{"formula": "single N-for-O substitution in amorphous-phase InGaZnO4", "case": "at an O site originally bonded to Ga at 1.88 Å, Zn at 2.06 Å, Ga at 2.15 Å, In at 2.18 Å, Fermi level at the conduction band minimum, against ½N2 and ½O2", "xc": "r2SCAN", "remark": "a learned potential made the glass; not checked against measurements, and a related check on crystals missed; one site in one model; may include the glass's own relaxation; includes a lasting rearrangement of the glass", "defect formation energy, q = +1 [eV]": 5.39}
{"formula": "cyclo-[C(C(C)(CH2))CHCHC(CO)CHCH] on Ru(10-11)", "xc": "optB88-vdW//rev-vdW-DF2", "remark": "the same calculation in rev-vdW-DF2 missed its lab check", "ΔE_f (vs. CH4(g), H2O(g), H2(g)) [eV]": 8.16}
{"formula": "Cp adsorbed on Rh(211)", "xc": "rev-vdW-DF2", "remark": "this method missed its lab check", "formation energy w.r.t. CH4(g) + H2(g) [eV]": 3.47}
{"formula": "NH2 on the (321) surface of molybdenum", "xc": "optB88-vdW//rev-vdW-DF2", "remark": "the same calculation in rev-vdW-DF2 missed its lab check", "formation energy w.r.t. NH3(g) + H2(g) [eV]": -1.75}
{"formula": "CH3O on Si/Ti-terminated Ti5Si3(0001)", "xc": "optB88-vdW//rev-vdW-DF2", "remark": "the same calculation in rev-vdW-DF2 missed its lab check; the program warned about an electronic state", "ΔE_f (vs. CH4(g), H2O(g), H2(g)) [eV]": -1.56}
{"formula": "SiHN(C(CH3)(NCH3))(CH3)/Ir(111)", "xc": "optB88-vdW//rev-vdW-DF2", "remark": "the same calculation in rev-vdW-DF2 missed its lab check", "formation energy referenced to gas-phase CH4, NH3, SiH4 and H2 [eV]": 0.88}
{"formula": "CH3C(CH)OH on Al/Rh-terminated RhAl(110)", "xc": "rev-vdW-DF2", "remark": "this method missed its lab check", "ΔE_f (vs. CH4(g), H2O(g), H2(g)) [eV]": 2.68}
{"formula": "SiClF2 adsorbate on the Si termination of hexagonal MoSi2(10-11)", "xc": "optB88-vdW//rev-vdW-DF2", "remark": "the same calculation in rev-vdW-DF2 missed its lab check; some starts fell apart, so it may be short-lived", "formation energy referenced to gas-phase HF, SiH4, HCl and H2 [eV]": -4.13}
{"formula": "CH3CH(CH3)N adspecies on the Si termination of CoSi2(111)", "xc": "r2SCAN+rVV10//rev-vdW-DF2", "remark": "the same calculation in rev-vdW-DF2 missed its lab check", "ΔE_f (vs. CH4(g), NH3(g), H2(g)) [eV]": 2.24}